Relaxed structures from a DFT study of As on Hf's site at the I2 stacking fault on (0001) in Hf (P63/mmc)

They can include metastable forms and reference structures, such as a clean host or a free molecule. Learned potentials proposed many of the starting structures, and made any amorphous part.

A guest at one site (AsHf119), relaxed in r2SCAN:
120
Lattice="9.5955 -5.54 0 0 11.08 0 -1.5993 -0.9233 25.3368" pbc="T T T"
Hf 6.401 -3.695 2.478
Hf 1.598 -0.922 2.487
Hf 4.798 -0.918 2.484
Hf 7.992 -0.926 2.483
Hf 0 1.845 2.487
Hf 3.195 1.845 2.477
Hf 6.402 1.844 2.483
Hf 1.604 4.614 2.484
Hf 4.798 4.622 2.483
Hf 7.998 4.618 2.488
Hf 0 7.391 2.478
Hf 3.194 7.385 2.483
Hf 4.792 -2.767 4.995
Hf 8.001 -2.774 5.012
Hf 0 0 5.045
Hf 3.193 -0.004 5.014
Hf 6.396 0 5.014
Hf 1.593 2.767 5.014
Hf 4.803 2.773 4.994
Hf 7.995 2.775 5.013
Hf -0.001 5.533 4.995
Hf 3.198 5.539 5.014
Hf 6.401 5.537 5.013
Hf 1.598 8.316 5.012
Hf 6.363 -3.674 7.506
Hf 4.78 -0.915 7.539
Hf 7.999 -0.943 7.538
Hf 3.234 1.867 7.506
Hf 6.413 1.859 7.538
Hf 1.597 4.597 7.539
Hf 4.817 4.624 7.538
Hf 0 7.347 7.506
Hf 3.183 7.399 7.538
Hf 1.56 -0.902 7.564
Hf -0.001 1.802 7.564
Hf 8.035 4.639 7.563
Hf 4.8 -2.772 10.077
Hf 8.009 -2.808 10.065
As 0.001 0.001 10.131
Hf 3.155 0.004 10.066
Hf 6.396 0 10.071
Hf 1.581 2.73 10.066
Hf 4.793 2.767 10.077
Hf 8.022 2.804 10.065
Hf -0.001 5.543 10.077
Hf 3.198 5.54 10.071
Hf 6.44 5.545 10.065
Hf 1.573 8.34 10.065
Hf 8.017 -4.627 12.6
Hf 6.43 -1.855 12.627
Hf 1.583 0.914 12.602
Hf 4.774 0.902 12.627
Hf 7.991 0.956 12.627
Hf 3.169 3.684 12.627
Hf 4.824 6.442 12.627
Hf 1.609 6.496 12.627
Hf 0.002 9.256 12.6
Hf 3.255 -1.876 12.665
Hf 6.344 3.663 12.665
Hf 0.002 3.757 12.665
Hf 6.419 -3.707 15.15
Hf 1.594 -0.921 15.15
Hf 0 1.841 15.15
Hf 8.001 4.62 15.149
Hf -0.001 7.413 15.15
Hf 4.807 -0.929 15.181
Hf 7.997 -0.911 15.182
Hf 3.176 1.834 15.151
Hf 6.386 1.84 15.181
Hf 1.599 4.628 15.181
Hf 4.786 4.611 15.181
Hf 3.209 7.382 15.182
Hf 8 -4.617 17.702
Hf 3.195 -1.843 17.717
Hf 6.397 -1.849 17.71
Hf 1.597 0.922 17.702
Hf 4.797 0.925 17.711
Hf 8 0.925 17.71
Hf 0.002 3.689 17.717
Hf 3.2 3.692 17.711
Hf 6.402 3.696 17.716
Hf 1.597 6.465 17.71
Hf 4.801 6.465 17.71
Hf 0.001 9.237 17.702
Hf 6.397 -3.694 20.228
Hf 1.598 -0.923 20.234
Hf 4.797 -0.924 20.232
Hf 7.996 -0.924 20.23
Hf -0.001 1.845 20.234
Hf 3.197 1.846 20.228
Hf 6.396 1.846 20.231
Hf 1.598 4.616 20.232
Hf 4.797 4.616 20.231
Hf 7.996 4.616 20.232
Hf -0.001 7.387 20.228
Hf 3.197 7.387 20.23
Hf 7.996 -4.617 22.763
Hf 3.199 -1.847 22.766
Hf 6.398 -1.846 22.764
Hf 1.601 0.924 22.761
Hf 4.798 0.923 22.764
Hf 7.997 0.922 22.763
Hf 0 3.694 22.766
Hf 3.199 3.693 22.764
Hf 6.397 3.694 22.767
Hf 1.6 6.464 22.764
Hf 4.797 6.464 22.763
Hf -0.001 9.233 22.763
Hf 6.396 -3.694 25.288
Hf 1.598 -0.924 25.289
Hf 4.797 -0.924 25.289
Hf 7.996 -0.923 25.288
Hf -0.001 1.846 25.289
Hf 3.198 1.847 25.288
Hf 6.396 1.846 25.288
Hf 1.598 4.616 25.289
Hf 4.796 4.616 25.288
Hf 7.996 4.616 25.29
Hf -0.001 7.386 25.288
Hf 3.198 7.386 25.288

A guest at one site (AsHf119), relaxed in r2SCAN:
120
Lattice="9.5955 -5.54 0 0 11.08 0 -1.5993 -0.9233 25.3368" pbc="T T T"
Hf 6.399 -3.692 2.494
Hf 1.612 -0.913 2.493
Hf 4.787 -0.913 2.492
Hf 8.004 -0.926 2.483
Hf 3.199 1.847 2.524
Hf 0.015 1.852 2.493
Hf 6.386 1.852 2.492
Hf 1.603 4.602 2.492
Hf 4.797 4.604 2.492
Hf 7.991 4.614 2.482
Hf 0.002 7.388 2.494
Hf 3.2 7.395 2.483
Hf 8.024 -2.789 5.001
Hf 4.8 -2.737 5
Hf -0.043 -0.025 4.985
Hf 3.198 0.043 5.037
Hf 6.438 -0.024 4.986
Hf 1.636 2.748 5.037
Hf 4.761 2.749 5.037
Hf 7.968 2.75 5.001
Hf 0.03 5.526 5
Hf 6.366 5.525 5.001
Hf 3.198 5.587 4.986
Hf 1.596 8.344 5.001
Hf 6.398 -3.692 7.52
Hf 1.572 -0.88 7.524
Hf 4.826 -0.881 7.523
Hf 8.037 -0.946 7.531
Hf 0.025 1.802 7.524
Hf 6.373 1.801 7.522
Hf 1.65 4.62 7.523
Hf 4.747 4.618 7.522
Hf 7.957 4.594 7.531
Hf 0.001 7.387 7.52
Hf 3.2 7.434 7.531
As 3.197 1.846 7.582
Hf 3.198 0.023 10.031
Hf 1.619 2.758 10.031
Hf 4.776 2.758 10.031
Hf 8.019 -2.799 10.072
Hf 4.809 -2.736 10.072
Hf -0.059 -0.034 10.089
Hf 6.454 -0.034 10.089
Hf 7.97 2.741 10.071
Hf 0.035 5.533 10.072
Hf 6.359 5.531 10.071
Hf 3.197 5.606 10.089
Hf 1.586 8.344 10.072
Hf 7.983 -4.624 12.643
Hf 6.41 -1.854 12.644
Hf 3.198 -1.82 12.596
Hf 1.601 0.924 12.589
Hf 4.795 0.925 12.588
Hf 8.009 0.916 12.643
Hf 0.023 3.68 12.596
Hf 3.198 3.69 12.588
Hf 6.376 3.681 12.597
Hf 1.6 6.478 12.644
Hf 4.797 6.478 12.643
Hf -0.013 9.225 12.643
Hf 6.396 -3.694 15.193
Hf 1.599 -0.92 15.167
Hf 4.795 -0.919 15.166
Hf 8.005 -0.93 15.181
Hf 0.003 1.845 15.167
Hf 3.197 1.846 15.151
Hf 6.391 1.845 15.167
Hf 1.601 4.612 15.166
Hf 4.793 4.613 15.167
Hf 7.985 4.61 15.181
Hf -0.001 7.386 15.193
Hf 3.197 7.398 15.181
Hf 8 -4.617 17.715
Hf 3.199 -1.845 17.709
Hf 6.397 -1.844 17.715
Hf 1.601 0.925 17.705
Hf 4.798 0.925 17.706
Hf 7.994 0.923 17.716
Hf 0.001 3.693 17.709
Hf 3.2 3.693 17.706
Hf 6.398 3.694 17.709
Hf 1.602 6.462 17.715
Hf 4.797 6.462 17.716
Hf 0.002 9.236 17.715
Hf 6.396 -3.693 20.239
Hf 1.599 -0.922 20.235
Hf 4.797 -0.922 20.233
Hf 7.996 -0.925 20.238
Hf 0.001 1.845 20.235
Hf 3.197 1.846 20.233
Hf 6.395 1.846 20.235
Hf 1.6 4.615 20.233
Hf 4.796 4.615 20.235
Hf 7.994 4.615 20.237
Hf 0 7.386 20.239
Hf 3.197 7.387 20.238
Hf 7.998 -4.615 22.769
Hf 3.199 -1.846 22.768
Hf 6.397 -1.846 22.77
Hf 1.6 0.924 22.768
Hf 4.799 0.925 22.768
Hf 7.997 0.925 22.769
Hf 0.001 3.693 22.768
Hf 3.2 3.694 22.768
Hf 6.399 3.694 22.769
Hf 1.6 6.462 22.77
Hf 4.8 6.463 22.769
Hf 0.003 9.234 22.769
Hf 3.201 -3.691 25.293
Hf 6.398 -3.697 25.294
Hf -1.597 -0.922 25.291
Hf 1.599 -0.92 25.296
Hf 4.794 -0.922 25.291
Hf 0.002 1.845 25.296
Hf 3.196 1.845 25.297
Hf 6.396 1.843 25.293
Hf -1.596 4.617 25.293
Hf 1.599 4.613 25.291
Hf 4.794 4.618 25.293
Hf -0.003 7.389 25.294

A guest at one site (AsHf119), relaxed in r2SCAN:
120
Lattice="9.5955 -5.54 0 0 11.08 0 -1.5993 -0.9233 25.3368" pbc="T T T"
Hf 6.397 -3.692 2.475
Hf 1.594 -0.858 2.474
Hf 4.804 -0.859 2.474
Hf 8.017 -0.934 2.474
Hf 0.054 1.809 2.474
As 3.198 1.846 2.474
Hf 6.342 1.809 2.474
Hf 1.658 4.59 2.474
Hf 4.738 4.588 2.474
Hf 7.976 4.605 2.474
Hf 0.001 7.386 2.475
Hf 3.199 7.41 2.474
Hf 8.03 -2.79 4.978
Hf 4.795 -2.73 4.979
Hf -0.043 -0.025 5.005
Hf 3.197 0.046 4.964
Hf 6.437 -0.024 5.005
Hf 1.638 2.746 4.964
Hf 4.758 2.747 4.965
Hf 7.959 2.749 4.978
Hf 0.033 5.518 4.979
Hf 6.36 5.518 4.978
Hf 3.197 5.587 5.005
Hf 1.599 8.349 4.978
Hf 6.398 -3.693 7.502
Hf 1.61 -0.914 7.51
Hf 4.788 -0.914 7.512
Hf 8.005 -0.928 7.517
Hf 3.199 1.847 7.49
Hf 0.013 1.852 7.51
Hf 6.387 1.852 7.511
Hf 1.602 4.603 7.512
Hf 4.797 4.605 7.511
Hf 7.989 4.613 7.517
Hf 0.001 7.387 7.502
Hf 3.199 7.396 7.517
Hf 4.8 -2.774 10.061
Hf 7.991 -2.771 10.061
Hf 0.001 0.001 10.068
Hf 3.199 0.001 10.064
Hf 6.395 0.001 10.068
Hf 1.6 2.77 10.064
Hf 4.796 2.769 10.063
Hf 8.001 2.768 10.062
Hf -0.002 5.544 10.061
Hf 3.198 5.538 10.068
Hf 6.398 5.544 10.062
Hf 1.596 8.306 10.061
Hf 7.996 -4.616 12.633
Hf 3.198 -1.847 12.632
Hf 6.398 -1.846 12.632
Hf 1.599 0.923 12.636
Hf 4.799 0.924 12.637
Hf 7.996 0.923 12.633
Hf 0 3.693 12.632
Hf 3.199 3.694 12.637
Hf 6.399 3.695 12.633
Hf 1.6 6.464 12.632
Hf 4.798 6.463 12.633
Hf 0 9.233 12.633
Hf 6.396 -3.693 15.183
Hf 1.599 -0.925 15.183
Hf 4.797 -0.926 15.181
Hf 7.994 -0.924 15.182
Hf -0.001 1.847 15.183
Hf 3.198 1.846 15.185
Hf 6.397 1.847 15.183
Hf 1.597 4.617 15.181
Hf 4.799 4.616 15.183
Hf 7.996 4.616 15.182
Hf 0 7.385 15.183
Hf 3.197 7.385 15.182
Hf 7.997 -4.615 17.723
Hf 3.2 -1.847 17.723
Hf 6.399 -1.846 17.725
Hf 1.6 0.924 17.723
Hf 4.801 0.924 17.724
Hf 7.998 0.924 17.725
Hf 0 3.695 17.723
Hf 3.2 3.695 17.724
Hf 6.398 3.694 17.724
Hf 1.601 6.464 17.725
Hf 4.799 6.464 17.725
Hf 0.001 9.233 17.723
Hf 6.396 -3.696 20.248
Hf 1.599 -0.923 20.246
Hf 4.794 -0.922 20.243
Hf 7.998 -0.921 20.248
Hf 0 1.846 20.246
Hf 3.197 1.846 20.246
Hf 6.397 1.843 20.248
Hf 1.598 4.613 20.243
Hf 4.795 4.619 20.248
Hf 7.998 4.618 20.244
Hf -0.003 7.387 20.248
Hf 3.201 7.387 20.248
Hf 8.01 -4.612 22.781
Hf 6.408 -1.851 22.776
Hf 3.189 -1.837 22.781
Hf 1.6 0.924 22.801
Hf 4.788 0.928 22.781
Hf 7.998 0.924 22.792
Hf 0.004 3.681 22.781
Hf 3.198 3.682 22.781
Hf 6.388 3.688 22.776
Hf 1.601 6.475 22.776
Hf 4.8 6.464 22.792
Hf 0.011 9.243 22.781
Hf 3.199 -3.651 25.299
Hf 6.433 -3.715 25.299
Hf 1.599 -0.878 25.314
Hf 4.837 -0.947 25.272
Hf 0.039 1.823 25.314
Hf 3.159 1.824 25.312
Hf 6.36 1.824 25.3
Hf -1.563 4.596 25.299
Hf 4.76 4.596 25.3
Hf 7.955 4.593 25.272
Hf 1.598 4.662 25.272
Hf -0.001 7.429 25.299

A guest at one site (AsHf119), relaxed in r2SCAN:
120
Lattice="9.5955 -5.54 0 0 11.08 0 -1.5993 -0.9233 25.3368" pbc="T T T"
Hf 1.561 -0.901 2.445
Hf 0 1.802 2.445
Hf 8.035 4.639 2.447
Hf 6.358 -3.67 2.485
Hf 7.997 -0.964 2.459
Hf 4.763 -0.903 2.459
Hf 3.24 1.871 2.486
Hf 6.433 1.868 2.459
Hf 1.599 4.576 2.459
Hf 4.834 4.638 2.459
Hf 0.001 7.341 2.485
Hf 3.164 7.408 2.459
Hf 4.786 -2.765 4.982
Hf 8.004 -2.778 4.975
Hf 0 0 4.955
Hf 3.186 -0.005 4.975
Hf 6.395 -0.001 4.966
Hf 1.589 2.762 4.975
Hf 4.807 2.775 4.982
Hf 7.997 2.779 4.975
Hf -0.001 5.528 4.982
Hf 3.197 5.539 4.966
Hf 6.406 5.536 4.975
Hf 1.596 8.321 4.975
Hf 6.401 -3.694 7.523
Hf 1.6 -0.923 7.518
Hf 4.8 -0.919 7.518
Hf 7.993 -0.924 7.519
Hf 0.001 1.847 7.518
Hf 3.196 1.845 7.521
Hf 6.401 1.843 7.519
Hf 1.604 4.617 7.518
Hf 4.797 4.621 7.519
Hf 7.996 4.617 7.518
Hf 0.001 7.39 7.523
Hf 3.197 7.384 7.519
Hf 4.799 -2.771 10.068
Hf 7.996 -2.77 10.067
Hf -0.001 0 10.067
Hf 3.199 -0.001 10.066
Hf 6.397 -0.001 10.068
Hf 1.599 2.771 10.066
Hf 4.793 2.767 10.067
Hf 7.994 2.769 10.067
Hf -0.001 5.542 10.068
Hf 3.198 5.54 10.068
Hf 6.395 5.539 10.067
Hf 1.599 8.31 10.067
Hf 7.997 -4.617 12.639
Hf 3.201 -1.848 12.639
Hf 6.397 -1.846 12.639
Hf 1.599 0.923 12.636
Hf 4.798 0.924 12.639
Hf 7.997 0.924 12.638
Hf 0 3.696 12.639
Hf 3.199 3.693 12.639
Hf 6.398 3.694 12.64
Hf 1.6 6.463 12.639
Hf 4.799 6.464 12.638
Hf 0 9.234 12.639
Hf 6.396 -3.694 15.188
Hf 1.599 -0.924 15.188
Hf 4.797 -0.925 15.189
Hf 7.995 -0.924 15.189
Hf 0 1.847 15.188
Hf 3.197 1.846 15.189
Hf 6.395 1.845 15.189
Hf 1.598 4.616 15.189
Hf 4.795 4.616 15.189
Hf 7.996 4.616 15.185
Hf -0.001 7.386 15.188
Hf 3.197 7.386 15.189
Hf 7.997 -4.617 17.729
Hf 3.2 -1.843 17.73
Hf 6.395 -1.847 17.73
Hf 1.598 0.922 17.725
Hf 4.802 0.921 17.73
Hf 7.997 0.927 17.725
Hf 0.004 3.693 17.73
Hf 3.198 3.698 17.73
Hf 6.399 3.694 17.729
Hf 1.598 6.462 17.73
Hf 4.801 6.462 17.725
Hf 0 9.234 17.729
Hf 7.995 -0.935 20.248
Hf 3.207 1.851 20.248
Hf 3.188 7.392 20.248
Hf 6.406 -3.703 20.254
Hf 1.586 -0.928 20.255
Hf 4.797 -0.924 20.264
Hf -0.011 1.837 20.255
Hf 6.398 1.858 20.254
Hf 1.598 4.616 20.264
Hf 4.808 4.612 20.254
Hf 7.996 4.616 20.273
Hf -0.004 7.399 20.254
Hf 7.998 -4.663 22.793
Hf 6.398 -1.888 22.779
Hf 3.163 -1.825 22.78
Hf 1.641 0.948 22.753
Hf 4.837 0.946 22.78
Hf 7.997 0.878 22.753
Hf 0.001 3.652 22.78
Hf 3.237 3.716 22.78
Hf 6.438 3.717 22.793
Hf 1.563 6.485 22.779
Hf 4.759 6.487 22.753
Hf -0.04 9.258 22.793
Hf 6.391 -3.758 25.284
Hf 1.544 -0.886 25.284
Hf 4.798 -0.924 25.283
Hf 7.995 -0.946 25.283
Hf 0.005 1.78 25.284
Hf 3.218 1.858 25.283
Hf 6.458 1.876 25.285
Hf 1.599 4.617 25.283
As 7.997 4.617 25.287
Hf 4.854 4.655 25.285
Hf -0.059 7.414 25.284
Hf 3.179 7.397 25.283
